Task: estimate the rev-vdW-DF2 result for atomic F on RuSi(110) (CsCl structure, Ru/Si termination) precovered with 3.1 Cl nm⁻² (0.97 nm² cell).
Answer: nearest-neighbour F_ads–Si_surf distance 1.63 angstrom